{"formula": "Ni + Rh system (two neutral atoms in free space)", "case": "lowest-energy electronic solution found, head-on encounter, energy as E_CM", "xc": "scalar-relativistic ωB97M-V", "remark": "not checked against measurements", "distance of closest approach (at 1000 eV) [Å]": 0.605, "distance of closest approach (at 3000 eV) [Å]": 0.4322}
{"formula": "As + Bi system (two neutral atoms in free space)", "case": "lowest-energy electronic solution found, head-on encounter, energy as E_CM", "xc": "scalar-relativistic PBE0", "remark": "not checked against measurements; lacks spin-orbit coupling, which matters here", "distance of closest approach (at 1 eV) [Å]": 1.911, "distance of closest approach (at 3 eV) [Å]": 1.840, "distance of closest approach (at 10 eV) [Å]": 1.681, "distance of closest approach (at 30 eV) [Å]": 1.467, "distance of closest approach (at 100 eV) [Å]": 1.192}
{"formula": "Li + Pb system (two neutral atoms in free space)", "case": "lowest-energy electronic solution found, head-on encounter, energy as E_CM", "xc": "scalar-relativistic ωB97M-V", "remark": "not checked against measurements; lacks spin-orbit coupling, which matters here", "distance of closest approach (at 1 eV) [Å]": 1.832, "distance of closest approach (at 3 eV) [Å]": 1.666, "distance of closest approach (at 10 eV) [Å]": 1.368, "distance of closest approach (at 30 eV) [Å]": 1.082, "distance of closest approach (at 100 eV) [Å]": 0.800}
{"formula": "Mg + Br system (two neutral atoms in free space)", "case": "lowest-energy electronic solution found, head-on encounter, energy as E_CM", "xc": "scalar-relativistic MP2", "remark": "not checked against measurements", "distance of closest approach (at 1 eV) [Å]": 1.753, "distance of closest approach (at 3 eV) [Å]": 1.670, "distance of closest approach (at 10 eV) [Å]": 1.493, "distance of closest approach (at 30 eV) [Å]": 1.246, "distance of closest approach (at 100 eV) [Å]": 0.930, "distance of closest approach (at 1000 eV) [Å]": 0.4749}